Calculated properties

formula, space group, case, theory, remark, distance between Li and its 4 nearest C neighbours [Å], radial force constant kr between Li and each of its 4 nearest C neighbours [eV/Å²], Li–C distance (5th to 10th nearest C atoms) [Å], radial spring constant between lithium and the 5th to 10th closest carbon atoms [eV/Å²]
C, Fd-3m, "interstitial Li, charge +1", PBEsol, "from a small supercell, whose images affect the defect strongly", 1.62, 16.2, 1.83, 6.7